| crystal | space group | case | functional | remark | isotropic ¹¹⁹Sn hyperfine coupling a [MHz] | axial ¹¹⁹Sn hyperfine coupling b (A∥ = a + 2b) [MHz] |
|---|---|---|---|---|---|---|
| rutile SnO$_2$ | P4$_2$/mnm, No. 136 | nitrogen–zinc defect pair (N$_\text{O}$–Zn$_\text{Sn}$), charge 0, spin 1/2, about C1 symmetry, nucleus: Sn with 6 O at 2.00 to 2.09 Å, 4.67 Å from the atom with the most spin | r2SCAN on HSE06 geometries | the isotropic part lacks core polarization | 20.5 | -0.35 |